Calculated properties

| crystal | space group | case | functional | remark | result |
|---|---|---|---|---|---|
| the aqueous oxidation of the Si-Sb bond of SiF3-SbH2 (a cluster model of antimony-doped silicon) by HO2⁻ | - | 3 further explicit waters, etchant at 1 mol/L, multistep oxidation | LC-ωPBE-D3(BJ)/SMD//B3LYP-D4 | this method missed its lab check | Gibbs energy barrier at 25 °C (largest rise from the reactants or any minimum reached first) 37.4 kJ/mol; log10 of the Eyring rate per bond in s⁻¹ (25 °C, 1 mol/L of etchant) 6.2 |
| bare (0001)-oriented cobalt surface | - | Co atom (bonded to 7 C, and to 2 Co of the surface) of intact adsorbed CoCp(CO)2, surface coverage 1.19 nm⁻² | r2SCAN ΔSCF on r2SCAN+rVV10 geometries | not checked against measurements; less sure for a transition metal in a compound | core-level Co 2p3/2 binding-energy shift (relative to Co bonded to 7 C in gaseous CoCp(CO)2, after adding the adsorbate-free surface's work function) -2.36 eV; initial-state part of the Co 2p3/2 shift (relative to Co bonded to 7 C in gaseous CoCp(CO)2, after adding the adsorbate-free surface's work function) 0.78 eV; final-state (screening) part of the Co 2p3/2 shift (relative to Co bonded to 7 C in gaseous CoCp(CO)2, after adding the adsorbate-free surface's work function) -3.14 eV |
| tetragonal strontium titanium oxide | I4/mcm, #140 | H(i)-Mg(Ti) associate, charge -1, Cs symmetry, local vibrational mode: the highest of 3, mainly a stretch of O-H | DFT (r2SCAN) | the perfect host has unstable modes in r2SCAN | share of the mode's kinetic energy (on the defect's H) 0.94; share of the mode's kinetic energy (on an O 0.97 Å from the defect's H) 0.06; angle of the motion from the c axis (for the defect's H) 79 degrees |
| α-quartz SiO2(0001) with 9.7 geminal silanols per nm² | - | ordered monolayer of the silanetriol C7H10O3Si (O-H* + R-Si(OH)3 → O-Si(OH)2R* + H2O, R = benzyl), 4.87 molecules per nm², 2 per cell | rev-vdW-DF2 | this kind of calculation missed its lab check; such tilts were far too large; the silanes aren't cross-linked; includes a rearrangement of the surface | mean tilt of the tails from the surface normal 22 degrees |
| hydroxylated β-Ga2O3(010) with a terminal-OH coverage of 5.8 per nm² and a bridging-OH coverage of 5.8 per nm² | - | reaction O-H* + Hf(NMe2)4 → O-Hf(NMe2)3* + HNMe2 (first ligand exchange), lateral cell area of 1.37 nm² | RPBE//r2SCAN+rVV10 | not checked against measurements; a surface atom is also pulled from its site; other bonds change too | reaction energy (from the separated reactants to the separated products) -0.03 eV; desorption energy of the gaseous product -0.19 eV |
| wurtzite ZnO | P63mc | Co on Zn's site, charge +1, 4 unpaired electrons, no free-carrier scattering, 1e20 defects/cm³, averaged over directions | HSE06 (partly with r2SCAN force constants) + T-matrix and Boltzmann transport | the same calculation in r2SCAN missed its lab check on dopants that give free carriers; leaves out scattering by the defect's spin or reorientation; the change in the bonds probably reaches beyond the atoms calculated | lattice thermal conductivity at 300 K (with only the defect's mass change) 54.0 W/(m K) |
| bare Ge(100) slab with p(2×2) dimer buckling | - | Se atom (in HSe; bonded to H, and to Ge of the surface) of reacted H2Se (split into HSe (on Ge) and H (on Ge)), surface coverage 0.78 nm⁻² | r2SCAN+rVV10 | other products may be lower | bond length Se-H 1.47 Å; bond length Se-Ge (to the surface) 2.39 Å; height above the adsorbate-free surface's top heavy atom 1.8 Å |
| fluorinated monoclinic HfO2(001) surface with 7.6 bridging F atoms per nm² | - | N atom (bonded to 2 C and Hf, and to Hf of the surface; one of 2 alike) of intact adsorbed HfCp(NMe2)3, surface coverage 0.95 nm⁻² | r2SCAN+rVV10 | one of several forms of this termination; the surface is metastable, as it has a lower form | bond length N-C 1.47 Å; bond length N-Hf 2.41 Å; bond length N-Hf (to the surface) 2.23 Å; height above the adsorbate-free surface's top heavy atom 1.2 Å |
| SiH2Cl on Co/Si-terminated CoSi(100) + 0.6 iPr-dad/nm² precoverage | - | 1.56 nm² cell, iPr-dad: 1,4-diisopropyl-1,4-diazabutadiene | optB88-vdW//rev-vdW-DF2 | the same calculation in rev-vdW-DF2 missed its lab check on clean surfaces; the clean surface's cell may differ in width | change in adsorption energy from the clean surface (positive if weaker) -0.15 eV |
| gaseous SnMe3(CF3) | - | name: trimethyl(trifluoromethyl)tin | binary-encounter-Bethe (BEB) theory on Hartree-Fock orbitals with an ωB97M-V threshold | not checked against measurements | electron-impact ionization rate coefficient (Maxwellian electrons, kT = 2 eV) 2.1e-16 m³/s; electron-impact ionization rate coefficient (Maxwellian electrons, kT = 3 eV) 2e-15 m³/s |
| slab of Si0.5Ge0.5(100)-(2×1) with one Cl at each end of every surface dimer | - | one impact of a neutral 50 eV Ar atom, angle of incidence 55° (normal = 0°), 1.64 Å from Cl 2.0 Å above the top and 1.44 Å from Cl 1.9 Å above the top, 0 K, depth below the topmost host atom, negative for positions above it | r2SCAN molecular dynamics | one trajectory, not a mean | distance from the projectile to its nearest atom (at 106.4 fs) 3.81 Å |
| one HF molecule on free-standing graphene with a four-atom hole (one C and its three neighbours) | - | at the penetration transition state | rev-vdW-DF2 on r2SCAN+rVV10 geometries | the spin state depends on the k-mesh | net spin moment 0.85 μB |
| amorphous Ga-Zn mixed oxide with a molar Ga-to-Zn ratio of 1:2 | - | O atom (of a hydroxyl; neighbours Zn at 1.97 Å (which has 4 O), Zn at 2.01 Å (5 O), Zn at 2.05 Å (4 O); H at 0.980 Å; 0.98 Å from the defect) at interstitial H (charge +1; as a hydroxyl; nearest metals Zn at 2.3 Å, Zn at 2.4 Å, Ga at 2.5 Å, Zn at 2.5 Å and Zn at 2.6 Å) | LAK with a full core hole on r2SCAN geometries | such values missed their lab check; a learned potential made the glass | shift of the onset of the O K-edge absorption (relative to the same atom without the defect) 2.67 eV; shift of the centroid of the O K-edge absorption (relative to the same atom without the defect) 1.06 eV |
| zinc blende polymorph of ZnO with an anion-site Se fraction of 8.33% | - | relaxed lattice, Zn48O44Se4 simulation cell | DFT (r2SCAN) | not checked against measurements | energy relative to the wurtzite phase 21.1 meV per formula unit |
| gallium(III) nitride | - | S(N)-B(Ga) associate, charge +1, Cs symmetry, local vibrational mode: the 2nd highest of 8 | DFT (r2SCAN) | - | share of the mode's kinetic energy (on the defect's B) 0.53; share of the mode's kinetic energy (on an N 1.59 Å from the defect's B, the higher in share of 2 such) 0.11; share of the mode's kinetic energy (on an N 1.59 Å from the defect's B, the lower in share of 2 such) 0.10; share of the mode's kinetic energy (on an N 1.60 Å from the defect's B) 0.06; angle of the motion from the c axis (for the defect's B) 22 degrees |
| cyclo[CH2CH2CH2CHCHCH]/C54-TiSi2(131), Si/Ti termination, axes a < b < c | - | - | RPBE//rev-vdW-DF2 | the same calculation in rev-vdW-DF2 missed its lab check | formation energy (against CH4(g) and H2(g)) 6.41 eV |